Computed values

Ga-Zn-O in the amorphous phase (Ga:Zn at. ratio 1:5), Zn atom (bonded to 4 O; 2.83 Å from the defect) at interstitial H (charge -1; as a hydroxyl; nearest metals Ga at 2.4 Å, Zn at 2.6 Å, Zn at 2.7 Å, Zn at 2.8 Å and Zn at 2.8 Å) / r²SCAN (remark: not checked against measurements; a learned potential made the glass; metals trap two of the electrons, and in HSE06 such forms are almost never as stable as charge +1; includes a lasting rearrangement of the glass; without the cell's charged background, about 0.2 eV higher per unit of positive charge; with the core hole its sign may differ) / initial-state Zn 1s core-level binding energy shift relative to the Zn average in the defect-free film 0.09 eV / Zn 1s BE shift (initial state only, same atom, defective minus pristine) 0.11 eV
a-In–Ga–Zn–O with cation ratio In:Ga:Zn = 3:2:1, Zn atom (bonded to 4 O; 2.84 Å from the defect) at an O vacancy holding two H (charge +2; as one H on metal and a hydroxyl; the missing O was bonded to 2 In and 1 Ga; nearest metals In at 2.0 Å, In at 2.1 Å, Ga at 2.8 Å, Ga at 3.0 Å and Ga at 3.4 Å) / r²SCAN (remark: not checked against measurements; a learned potential made the glass; without the cell's charged background, about 0.2 eV higher per unit of positive charge; with the core hole its sign may differ) / initial-state Zn 1s core-level binding energy shift relative to the Zn average in the defect-free film 0.14 eV / Zn 1s BE shift (initial state only, same atom, defective minus pristine) -0.01 eV